With PBEsol, we obtain for 21R-SiC (R3m) a lattice constant a of 3.081 angstrom, a c lattice constant of 52.89 angstrom, a mass density of 3.216 g/cc, a ⟨dNN⟩ of 1.886 angstrom, a shortest Si–X distance (X in the first shell) of 1.885 angstrom and a maximum first-shell bond length around silicon of 1.894 angstrom. Experimentally, SiC (R3m) has a = 3.073, c = 52.78 Å (21R, 300 K). Experimentally, SiC (α (6H), P63mc) has a density of 3.2 g/cm³.
Calculations on Ta2NbSi6 (C222) with PBEsol yield a theoretical energy band gap of 0.00 eV.
Calculations on HfNb₂TiC₄ (C2/m) ((001) plane strained biaxially by -1.2%) with MACE-MPA-0 (machine-learned potential) yield an average volume per atom of 11.2 A^3/atom.
Calculations on Na₂CrFeF₆ (C2/m) with PBEsol (remark: doubtful: it includes the strain energy of another functional's geometry) yield an E_form of -2.27 eV atom⁻¹.
With LAK, we obtain for Cd2STe (P-4m2) an average volume per atom of 31.7 A^3/atom.
With PBEsol, we obtain for MnNF (Pmn2₁) an average volume per atom of 10.5 A^3/atom.
With PET-OMAD-S (machine-learned potential), we obtain for Ta₂NbMoC₄ (Cm) (remark: without LO-TO splitting) an ω_max(Γ) of 713 cm⁻¹.
With HSEsol, we obtain for a sheet of ScTeCl a theoretical energy band gap of 2.94 eV.
With PBEsol, we obtain for Ga2AlBN4 (P3m1) a lattice constant a of 3.030 angstrom, a c lattice constant of 9.863 angstrom, a mass density of 4.939 g/cc and a ⟨dNN⟩ of 1.783 angstrom.
With PBEsol, we obtain for Ti₂VTa₂C₅ (R3̄m) ((0001) plane strained biaxially by +0.75%) (remark: doubtful: the k-mesh, or the interpolation on it, may be too coarse) a near-Fermi-level density of states (DOS, window half-width ≈ 0.2 eV) of 0.350 states/eV per atom.
With HSE06@PBE, we obtain for ZnCd3S3Se (P1) (P1 order with 42% unlike pairs) a theoretical energy band gap of 2.09 eV.
Calculations on a sheet of GeBi₂Te₄ with HSE06 yield a conduction band minimum below the vacuum level of 4.21 eV.
With SevenNet-l3i5 (machine-learned potential), we obtain for Ruddlesden–Popper Li₂SrTa₂O₇ (I4/mmm) ((001) plane strained biaxially by -1.2%) a ΔE vs. the undeformed cell of 3.853 meV/atom and a mean in-plane stress σ∥ (positive = tensile) of -4.224 GPa.
Calculations on AgNiMo₂O₈ (C2/c) with PBE+U yield an E_form of -1.62 eV atom⁻¹.
With PBEsol, we obtain for TaWCo6 (P-6m2) (-3% uniaxial strain along [0001]) a theoretical energy band gap of 0.00 eV.
Calculations on InSn (P6₃/mmc) ((112̄0) plane strained biaxially by -0.5%) with PBE+D3(BJ) yield an average volume per atom of 29.1 A^3/atom.
With PBEsol, we obtain for CsCl-type AlRu (uniaxial ε_[111] = -3%, ε⊥ = 0) a near-Fermi-level density of states (DOS, window half-width ≈ 0.2 eV) of 0.739 states/eV per atom, an average vF of 5.881 10⁵ m/s, a ΔE vs. the undeformed cell of 16.79 meV/atom and a uniaxial stress (+ tensile, − compressive) of -14.05 GPa.
With r2SCAN+rVV10, we obtain for ScPbPI₂ (P6̄m2) a me* of 0.89 m_0.
With r2SCAN, we obtain for ordered Si₀.₅Ge₀.₂₅Sn₀.₂₅ (P3m1) ((0001) plane strained biaxially by +1.5%) (remark: without LO-TO splitting) an ω_max(Γ) of 382 cm⁻¹.
Calculations on AgNiAl (R3m) with SevenNet-l3i5 (machine-learned potential) yield an average volume per atom of 15.3 A^3/atom.
With PBE, we obtain for H₂CdGeO₄ (Pm) a theoretical energy band gap of 1.43 eV.
With PBEsol, we obtain for Si7C (P-43m) (+1.8% shear strain between [110] and [001]) a near-Fermi-level density of states (DOS, window half-width ≈ 0.2 eV) of 0.064 states/eV per atom, a ΔE vs. the undeformed cell of 1.494 meV/atom and a tangential stress of 1.534 GPa.
Calculations on IrPdCo₂Ge₄ (Pm) with PBE (remark: doubtful) yield a near-Fermi-level density of states (DOS, window half-width ≈ 0.2 eV) of 0.446 states/eV per atom.
With revTPSS, we obtain for α-GeSe a theoretical energy band gap of 0.69 eV. When GeSe (Pnma) is measured, the band gap is 1.16 eV (orthorhombic).
With PBE+D3(BJ), we obtain for CdI2-type PtSe₂ a mass density of 9.884 g/cc, a ⟨dNN⟩ of 2.526 angstrom, a lattice constant a of 3.773 angstrom, a c lattice constant of 4.812 angstrom and an average nearest-neighbor distance at the 3-coordinate Se site of 2.526 angstrom. In experiments on PtSe2 (P-3m1), the density is 9.53 g/cm³ and a = 3.728, c = 5.081 Å (Cd(OH)2 type, 293 K, X-ray powder diffraction).
Calculations on InSbTe₃ (C2) (cell parameters taken from BiSbTe₃) with PBE yield a theoretical energy band gap of 0.00 eV.
Calculations on KCd4P3 (R-3m) with PBEsol (remark: without LO-TO splitting) yield an ω_max(Γ) of 268 cm⁻¹.
Calculations on ordered Ta₀.₅Nb₀.₅Se₄ (P422) ((001) plane strained biaxially by -0.75%) with PET-OMAD-S (machine-learned potential) yield an average volume per atom of 21.7 A^3/atom.
With SevenNet-l3i5 (machine-learned potential), we obtain for RhCo (P4/mmm) a total-energy difference E − E(ordered R3̄m) of -34.90 meV/atom.
With HSE06, we obtain for Sn2GeSiO8 (I-4) a theoretical energy band gap of 3.41 eV.
Calculations on Ba₂RuTaO₆ (Fm3̄m) with PBEsol yield a lowest zone-center optical phonon frequency (negative if imaginary) of 120.1 cm⁻¹.
With r2SCAN, we obtain for MgCuSSe (P3m1) a near-Fermi-level density of states (DOS, window half-width ≈ 0.2 eV) of 0.534 states/eV per atom and an average vF of 3.466 10⁵ m/s.